gaseous Fe(CO)4(SMe2), name: tetracarbonyl(dimethyl sulfide)iron by binary-encounter-Bethe (BEB) theory on Hartree-Fock orbitals with an ωB97M-V threshold (remark: not checked against measurements; its ionization threshold is unsure; Hartree-Fock's electronic state may differ from DFT's) → total electron-impact ionization cross section at 50 eV 18.5 Å², total electron-impact ionization cross section at 70 eV 20.8 Å², total electron-impact ionization cross section at 100 eV 21.4 Å², total electron-impact ionization cross section at 200 eV 18.4 Å², total electron-impact ionization cross section at 500 eV 11.6 Å², total electron-impact ionization cross section at 1000 eV 7.23 Å²
SiH2(NEt2)2 adsorbed on hydroxylated hexagonal La2O3(0001), with 10.0 OH per nm², coverage 0.83 per nm², intact by r2SCAN+rVV10 (remark: one of several forms of this termination; the surface is metastable, as it has a lower form; a bond of the surface opens) → E_def,surf 1.17 eV, deformation energy of the adsorbate 1.91 eV, interaction energy of the strained adsorbate and surface in the distortion/interaction analysis -4.50 eV, change in nonlocal dispersion energy on adsorption -0.78 eV
wurtzite gallium nitride, defect pair of a N vacancy and a substitutional Sn impurity at the Ga site, charge +2, atom: Sn with 3 N at 2.10 to 2.11 Å, part of the defect by r2SCAN ΔSCF (remark: such values missed their lab check, which had only other elements) → ΔE_B(Sn 3d) relative to Sn_Ga (q = +1) -0.02 eV, initial-state contribution to the Sn 3d core-level shift relative to substitutional Sn on the Ga site in charge state +1 0.31 eV, final-state screening term in ΔE_B(Sn 3d) relative to Sn_Ga(q = +1) -0.33 eV
α-cristobalite SiO2(101) with 4.9 Q3 silanols (single Si-OH) per nm², reaction O-AlMe2* → O-Al(CH2)* + CH4 (hydrogen transfer between ligands; following O-H* + AlMe3 → O-AlMe2* + CH4; the grafted Al is bonded to one O and one OH of the surface), 1.63 nm² cell by ωB97M-V//r2SCAN+rVV10 (remark: not checked against measurements; a lower path may exist) → activation barrier 3.43 eV